Calculated properties

AsGe2HgP3Zn [P1] by LDA -> energy of mixing from Hg2Ge2P3As and Zn2Ge2P3As in the C2 structure 6.187 meV/atom